When cubic AuIrCa6Sr2 (space group Fm-3m) is calculated with r²SCAN, the field gradient Vzz (Au) is 0.00 ×10²¹ V/m².